Within PBEsol, the (100) surface of Co5Ge2Si3 in C2/m (12.0 Å film) is found to have a mean nearest-neighbor separation of 2.288 angstrom, a film thickness measured between the outermost atomic centers of 11.10 angstrom and a shortest interatomic distance d_min of 2.174 angstrom.

Within PBEsol, Sn_Ge (site 4 of 4) in triclinic Ge1 Si2 in P1, #1 (1/12 substitution) is found to have a lattice parameter a of 3.918 angstrom, a lattice parameter b of 7.828 angstrom, a c-axis lattice parameter of 8.757 angstrom, a ⟨d⟩ from the doped site to its 4 NNs of 2.553 angstrom and a volume change per atom of 1.222 %.